First-principles data

[DD-PBE0 on HSE06 geometries] bixbyite In₂O₃, substitutional molybdenum on the indium site, charge +1, spin 1, on the In site with 6 O at a mean 2.19 Å, about C2 symmetry, nucleus: In with 6 O at 2.17 to 2.26 Å, 3.82 Å from the atom with the most spin, mean of 2 alike (remark: the isotropic part lacks core polarization): isotropic part of the ¹¹⁵In hyperfine interaction = 16.5 MHz, axial component of the ¹¹⁵In hyperfine tensor, (A∥ − a_iso)/2 = 0.72 MHz